Simulation summary

[r2SCAN] Ag₂(NH₃)(N₅)₂ [P2₁/c]: hole mass (at 4° from [101]) = 8.4 m_e, hole mass (along b) = 8.5 m_e, hole mass (at 2° from [10−1]) = 15 m_e